Calculated properties

GGA-PBEsol run on hexagonal Mn3Ge (P63/mmc), Be substituting for Ge, 1 in 6 finished: density of electronic states g(E) within roughly 0.4 eV on either side of the Fermi level = 1.246 states/eV per atom, electron spin polarization in an energy window around EF = 39.50 %, total magnetization of the cell = 22.23 μ_B, largest single-site spin moment (m_max) = 1.579 μ_B
DFT-LDA run on Sc6SnGeS4 (C2/m) finished: density of electronic states g(E) within roughly 0.4 eV on either side of the Fermi level = 0.559 states/eV per atom